Computed values

With HSE06+D3(BJ), we obtain for interstitial O near the interface of amorphous HfO2 on monolayer MoS2 (0.1 Å into the monolayer MoS2 from interface 1, bonded to 1 S at charge 0, bonded to 1 H + 1 Hf at charge -2) (remark: one site in one model; the defect moves or rebonds away from this site; this method missed its lab check) a trap level Et(0/-2) measured from EV of the MoS2 monolayer of 1.56 eV, a thermodynamic (0/-2) charge-state transition level below the CB minimum of single-layer MoS2 of 0.56 eV, an E(0/-2) − EV, with EV of amorphous HfO2 of 2.38 eV and a CTL (0/-2) depth below the a-HfO2 CBM of 3.18 eV.

Calculations on Hf-site Si adjacent to Hf-site Ga in ordered Hf0.5Zr0.5O2 in Pc (polar orthorhombic phase, Hf and Zr in alternate (001) planes, charge 0, spin 1/2, about C1 symmetry, nucleus: Ga with 4 O at 1.89 to 1.96 Å, part of the defect, 2.89 Å from the atom with the most spin) with DD-PBE0 on HSE06 geometries (remark: a lower, rearranged state exists) yield a CQ(⁶⁹Ga) of 23.4 MHz and a N↑ − N↓ in the atom's Voronoi cell of -0.001 electrons.

Calculations on one C atom replacing Si in the vicinity of the SiO2/4H-SiC(11-20) interface (d = 0.6 Å from interface 2 into a-SiO2, first shell 1 C / 3 O) with hybrid DFT (HSE06) (remark: one site in one model; involves a charge that breaks a bond of the interface's own) yield a total spin magnetization in charge state -1 of 1 μ_B, a distance from the C atom to its nearest bonded neighbor, O, in the -1 charge state of 1.212 Å, an IAO atomic charge of C for the defect in charge state -1 of 0.60 e and a peak single-atom spin from Hirshfeld population analysis, on C, in the -1 charge state of 0.59 μ_B.

With HSE06//r2SCAN+rVV10, we obtain for initially bare Ge(100), with buckled dimers (p(2×2)), after adsorbing 9.4 S per nm² (1.28 nm² cell) (remark: a rebuilt layer, which a real surface needn't reach; r2SCAN+rVV10 missed its lab check on level shifts) a highest occupied energy level in the top half of the slab with respect to vacuum of -6.35 eV and a lowest unoccupied eigenvalue of the upper half of the slab, aligned to the vacuum level of -5.05 eV.

Calculations on N adlayer on the mixed Al/Ru-terminated RuAl(110) surface (periodic surface cell of 1.01 square nanometres) with rev-vdW-DF2 (remark: the surface itself rearranges; at best metastable in rev-vdW-DF2; may be far too high, as forms that rebuild the surface were set aside) yield a work function for an areal density of 13.8 adsorbates per nm² of 4.62 eV and a q_Bader per adsorbate (average, 13.8 nm⁻²) of -1.58 e.

Calculations on an O atom (neighbours Zn at 1.89 Å (which has 4 O), Zn at 1.96 Å (4 O), Zn at 2.00 Å (5 O), Zn at 2.18 Å (5 O)) in amorphous In-Zn oxide (In:Zn = 1:5) (defect-free, quenched sample 4) with LAK ΔSCF on r2SCAN geometries (remark: not checked against measurements; a learned potential made the glass) yield an EB(O 1s) − ⟨EB(O 1s, defect-free film)⟩ of -0.20 eV.

Calculations on *IrCl3 → *IrCl2 + *Cl on CO*-precovered Ir(111), 7.8 CO* nm⁻² (periodic surface cell of 1.03 square nanometres) with r2SCAN+rVV10//rev-vdW-DF2 (remark: the same calculation in rev-vdW-DF2 missed its lab check on clean surfaces' barriers; the layer rearranges into a higher form than its reference, and a lower one may exist) yield an intrinsic activation energy of the surface step, from the adsorbed reactant of 0.51 eV, an apparent activation energy relative to the gas-phase reactant of -3.29 eV and a TS energy shift, covered minus clean surface, gas-referenced of 1.37 eV.

Calculations on the reaction HCl* + O* → OH* + Cl* on Si/Ti-terminated Ti5Si3(0001) with harmonic transition-state theory on r2SCAN+rVV10//rev-vdW-DF2 (remark: the same calculation in rev-vdW-DF2 missed its lab check on barriers; run without spin, with rev-vdW-DF2's change with spin added; the program warned about an electronic state; an adsorbed atom has sunk below the surface) yield a log10 of the forward rate constant in s⁻¹ at 200 °C, per site at unit coverages of 9.5, a log10 of the forward rate constant in s⁻¹ at 300 °C, per site at unit coverages of 9.9 and a log10 of the forward rate constant in s⁻¹ at 400 °C, per site at unit coverages of 10.3.

With HISS, we obtain for C-site P adjacent to Si-site As in 4H-silicon carbide (C_h–Si_k site pair, total magnetization 1 μ_B (q = +1) and 0 μ_B (q = 0)) (remark: one charge is never the lowest (negative U); the same atoms are lower as another defect; from an extrapolated curve; such barriers missed their lab check, and real ones can be far lower) a height of the crossing point above the initial-state minimum in the configuration coordinate diagram, electron capture at q = +1 of 0.01 eV.

Calculations on O3 adsorbate on c(2×2) Cl/Cu(100), 0.5 ML Cl at fourfold hollows (coverage 0.99 × 10¹⁴ cm⁻², molecular state) with vdW-DF2 (remark: at best metastable, as a reacted form is lower in r2SCAN+rVV10; a bond of the surface opens) yield a shortest adsorbate–surface O–Cu distance of 2.01 Å.

Calculations on a Ga atom (bonded to 4 O; 3.56 Å from the defect) at interstitial H (charge -1; as a hydroxyl; nearest metals In at 2.5 Å, Zn at 2.7 Å, Zn at 2.7 Å, In at 3.6 Å and Ga at 3.6 Å) in a-InGaZnO4 at a low density of 4.75 g/cm³ with DFT (r2SCAN) (remark: such values missed their lab check; a learned potential made the glass; metals trap two of the electrons, and in HSE06 such forms are almost never as stable as charge +1) yield a quadrupole interaction constant C_Q of the ⁷¹Ga nucleus of -10.4 MHz and a η (EFG) of 0.79.

Calculations on an ordered monolayer of the thiol C8H18S (R-SH → RS* + ½ H2, R = octyl) on adsorbate-free ZrN(100) (1-molecule cell, 4.77 molecules/nm²) with BEEF-vdW on rev-vdW-DF2 geometries (remark: not checked against measurements) yield a grafting energy per molecule from the vapour onto the ungrafted surface (favourable when negative) of -2.13 eV and a work function of the unfunctionalized surface of 2.71 eV.